Computed values

AlAsSiS (space group P3m1) by rev-vdW-DF2 => conduction-band effective mass 0.50 m0